DFT results

r²SCAN run on intermetallic YNiZn (Pnma) finished: volume-normalised absorption cross-section of a small spherical particle in water over 400–700 nm = 16 μm²/μm³, volume-normalised absorption cross-section of a small spherical particle in water over 700–1350 nm = 4.9 μm²/μm³
r²SCAN run on intermetallic Pd₆AuBi₃ (C2/m) finished: DOS at EF = 0.54 per eV per atom
r²SCAN run on intermetallic LaNiCuGa (R3m) finished: unscreened plasma frequency = 4.54 eV, rms band velocity at the Fermi level = 4.83 ×10⁵ m/s, electrical resistivity times electron MFP = 13.0 ×10⁻¹⁶ Ω m², smallest principal plasma frequency = 2.93 eV, largest principal value of ωp = 5.16 eV, product of resistivity and electron mean free path along the most favourable axis = 10.3 ×10⁻¹⁶ Ω m²
r²SCAN run on calcium iridium gold nitride (Ca₂IrAuN) (P4/mmm) finished: 5d-projected electron count per Ir site in the occupied bands = 7.8, occupied Ir 5d band centre relative to EF = -3.01 eV, 5d-projected electron count per Au site in the occupied bands = 9.9, occupied Au 5d band centre relative to EF = -4.51 eV, 2p-projected electron count per N site in the occupied bands = 4.4, occupied N 2p band centre relative to EF = -5.34 eV